formula & method & work of separation [J/m²] & shortest distance across [Å] & interface dipole [eV] \\
\hline
P63/mmc WS2(0001) on P41212 SiO2(101) & r2SCAN+rVV10 & 0.30 & 2.72 & -1.13 \\